{"formula": "α-cristobalite SiO2(101) slab with single (Q3) silanols at a coverage of 4.9 nm⁻²", "case": "C atom (in a molecule with no bond to the surface; bonded to H and 2 C) of intact adsorbed hexafluoroacetylacetone (enol), areal coverage of 0.61 per square nanometer", "xc": "HSE06 ΔSCF on r²SCAN+rVV10 geometries", "remark": "its lab check passed, but had no case like this", "C 1s core-level binding energy (CLBE, from the surface's pre-adsorption vacuum level, aligned to one measured peak) [eV]": 291.82}